First-principles data

Formula; Symmetry; System; Functional; Result
orthorhombic BeZn₄SeTe₄; Imm2, orthorhombic; biaxially strained by -1.5% in the (001) plane; PBEsol; "lowest zone-centre optic mode frequency (negative when imaginary) 43.35 cm-1; ⟨ε∞⟩ 8.512; long-wavelength refractive index n∞ averaged over polarisation directions 2.917"
tetragonal KTiF₂Cl₂; P4/mmm, tetragonal; -; r2SCAN; lowest zone-centre optic mode frequency (negative when imaginary) 84.67 cm-1